Computed values

GaN, N self-interstitial, total magnetic moment 2 μB for q = +1 and 1 μB for q = 0; DFT-r2SCAN (remark: such barriers missed their lab check, and real ones can be far lower); Marcus capture barrier (electron capture at charge +1) 0.00 eV; Marcus capture barrier (hole capture at charge 0) 0.10 eV
monoclinic HfO$_2$, Ir-on-Hf substitution, total magnetic moment 1 μB for q = 0 and 0 μB for q = -1; DFT-HSE06 (remark: the host also self-traps holes; such barriers missed their lab check, and real ones can be far lower); Marcus capture barrier (hole capture at charge -1) 0.88 eV
Si, divacancy (V2) (V$_\text{Si}$–V$_\text{Si}$), total magnetic moment 1 μB for q = +1 and 0 μB for q = 0; HISS (remark: may be a broken-symmetry spin state; other motions may carry the capture; such barriers missed their lab check, and real ones can be far lower); Marcus capture barrier (electron capture at charge +1) 1.53 eV
alpha-quartz SiO$_2$ (space group No. 154), O self-interstitial, total magnetic moment 1 μB for q = -1 and 0 μB for q = -2, metastable configuration at q = -2; DD-r2SCAN (remark: one vibration describes it poorly; such barriers missed their lab check, and real ones can be far lower); Marcus capture barrier (hole capture at charge -2) 1.68 eV
monoclinic InGaZnO$_4$ (space group No. 10), Li–vacancy complex (Li$_\text{Zn}$–V$_\text{O}$), ordered cation arrangement, at the O site with 3 In and 1 Zn nearest neighbours, mean distance 2.12 Å, net magnetization 0 μB in charge state +1 and 1 μB in charge state 0, metastable structure in charge state +1; HISS (remark: one charge is never the lowest (negative U); from an extrapolated curve; such barriers missed their lab check, and real ones can be far lower); Marcus capture barrier (electron capture at charge +1) 0.09 eV; Marcus capture barrier (hole capture at charge 0) 1.46 eV
β-Si$_3$N$_4$, Os-on-Si substitution, total magnetic moment 2 μB for q = -4 and 1 μB for q = -5, metastable configuration at q = -4; DD-r2SCAN (remark: one charge is never the lowest (negative U); an unsure charge correction; such barriers missed their lab check, and real ones can be far lower); Marcus capture barrier (electron capture at charge -4) 0.65 eV
monoclinic ZrO2 (space group P21/c), Rh on Zr's site, net spin 1 μB at charge -4 and 0 μB at charge -5, in a metastable form at charge -4; DD-r2SCAN (remark: one charge is never the lowest (negative U); it has rearranged away from the named sites; a lower electronic state was found; one vibration describes it poorly; the host also self-traps holes; such barriers missed their lab check, and real ones can be far lower); Marcus capture barrier (hole capture at charge -5) 2.14 eV
4H-SiC (space group No. 186), Os-on-Si substitution, Si k-site, spin moment 1 μB at q = +1, 0 μB at q = 0, not the ground-state structure at q = 0 but a metastable one; DFT-HSE06 (remark: such barriers missed their lab check, and real ones can be far lower); Marcus capture barrier (hole capture at charge 0) 0.77 eV
β-Ga$_2$O$_3$, O vacancy, O site with 4 Ga ligands, mean bond length 2.01 Å, net spin moment 0 μB when the charge is +2 and 1 μB when it is +1, metastable geometry at charge +1; DFT-r2SCAN (remark: one charge is never the lowest (negative U); the host also self-traps holes; from an extrapolated curve; such barriers missed their lab check, and real ones can be far lower); Marcus capture barrier (hole capture at charge +1) 1.48 eV
cubic diamond (C), Ni on a lattice site, total magnetic moment 1 μB for q = +1 and 2 μB for q = 0; DFT-r2SCAN (remark: the spin is unsure; the carrier changes its orbital on the way; such barriers missed their lab check, and real ones can be far lower); Marcus capture barrier (hole capture at charge 0) 1.17 eV
alpha-Al$_2$O$_3$, Rh at an interstitial site, total magnetic moment 2 μB for q = +1 and 1 μB for q = 0; DFT-r2SCAN (remark: such barriers missed their lab check, and real ones can be far lower); Marcus capture barrier (electron capture at charge +1) 0.01 eV; Marcus capture barrier (hole capture at charge 0) 0.88 eV
zinc-blende GaAs (space group F-43m), vacancy of Ga, net spin 2 μB at charge -1 and 1 μB at charge -2; DFT-r2SCAN (remark: the carrier changes its orbital on the way; such barriers missed their lab check, and real ones can be far lower); Marcus capture barrier (electron capture at charge -1) 0.65 eV; Marcus capture barrier (hole capture at charge -2) 0.23 eV